DFT results

| compound | system | method | remark | ΔE_bulk of the parent crystal at the same strain vs. the strain-free m-phase (P21/c) [meV per cation] |
|---|---|---|---|---|
| freestanding Hf₀.₅Zr₀.₅O₂ membrane with (101) faces and 8 cation layers, derived from the polar oIII polymorph (Pca2_1) | polar axis c, Hf and Zr in alternate planes, at +3% biaxial strain, bare | PBEsol on r2SCAN+rVV10 geometries | not checked against measurements | 119.9 |
| freestanding ZrO₂ membrane with (011) faces and 8 cation layers, derived from the polar oIII polymorph (Pca2_1) | polar axis c, at -1.5% biaxial strain, bare, faces named by its polarization as cut | one-shot HSE06 on r2SCAN+rVV10 orbitals and geometries | not checked against measurements | 76.9 |
| freestanding HfO₂ membrane with (001) faces and 6 cation layers, derived from the polar oIII polymorph (Pca2_1) | polar axis c, at -3% biaxial strain, bare, faces named by its polarization as cut | PBEsol on r2SCAN+rVV10 geometries | not checked against measurements | 157.1 |